Simulation summary

1. BaSrZrTiO6 (space group F-43m): HSE06+D3(BJ) (remark: doubtful: it includes the strain energy of another functional's geometry) ΔE_mix vs. Fm-3m Ba2ZrTiO6 and Fm-3m Sr2ZrTiO6 4.517 meV per atom